Calculated properties

ZnMnTi(PO4)3 (space group Cc, No. 9) by r2SCAN+U shifted to the HSE06 gap => refractive index at 589 nm nearly normal to the ab plane 1.84, index of refraction for b-polarized light (589 nm) 1.88, RI at 589 nm (vibration direction 3° from a) 1.89
Ag3Sc3ZrSe8 (space group R-3m, No. 166) by r2SCAN shifted to the HSE06 gap => n_⊥c (λ = 589 nm) 3.61, RI at 589 nm (along c) 3.20
InNbO4 (space group Pnc2) by r2SCAN shifted to the HSE06 gap => refractive index n_a at 589 nm 2.24, index of refraction for b-polarized light (589 nm) 2.23, RI at 589 nm (along c) 2.10
FrGdW2O8 (space group C2/c, No. 15) by r2SCAN+U shifted to the HSE06 gap => n (λ = 589 nm, E at 64° to c) 2.12, RI at 589 nm (vibration direction 24° from a) 2.18, index of refraction for b-polarized light (589 nm) 2.18
Rb4ScSbCl12 (space group P4/mmm, No. 123) by r2SCAN+rVV10 shifted to the HSE06 gap => n_⊥c (λ = 589 nm) 1.85, RI at 589 nm (along c) 1.88
K2BiHgO4 (space group C2, No. 5) by r2SCAN shifted to the HSE06 gap => index of refraction for b-polarized light (589 nm) 2.32, n (λ = 589 nm, E at 8° to c) 2.84, 589 nm index of refraction with vibration direction approximately normal to (100) 2.94
CuV2F12 (space group P-1, No. 2) by r2SCAN+rVV10 shifted to the HSE06 gap => n (λ = 589 nm, E at 9° to c) 1.75, refractive index for 589 nm light polarised at an angle of 21° to the b-axis 1.79, RI at 589 nm (vibration direction 41° from a) 1.82
N2SeS2O2 (space group C2/c, No. 15) by r2SCAN+rVV10 shifted to the HSE06 gap => n (λ = 589 nm, E at 29° to c) 1.78, index of refraction for b-polarized light (589 nm) 2.05, RI at 589 nm (vibration direction 21° from a) 3.55